r2SCAN meta-GGA run on orthorhombic HfPtGe (space group Pnma) finished: net magnetization = 0.00 μB/atom
r2SCAN meta-GGA run on tetragonal Ac₄Bi₂MgO₄ (space group I4/mmm) finished: net magnetization = 0.00 μB/atom
r²SCAN+rVV10 run on Na16Hg3Te8 (space group R-3m) finished: net magnetization = 0.00 μB/atom
HSE06 hybrid DFT run on cubic EuF₂ (space group Fm-3m) (remark: the magnetic order is undecided) finished: net magnetization = 0.00 μB/atom
r²SCAN+D4 run on monoclinic SbSeBr (space group P2₁/m) finished: net magnetization = 0.00 μB/atom
r2SCAN meta-GGA run on tetragonal NiCuZn₂ (space group P4/mmm) finished: net magnetization = 0.00 μB/atom
r²SCAN+D4 run on SbAsO4 (space group P21/m) finished: net magnetization = 0.00 μB/atom
r²SCANh run on Sr2YTaO6 (space group Fm-3m) finished: net magnetization = 0.00 μB/atom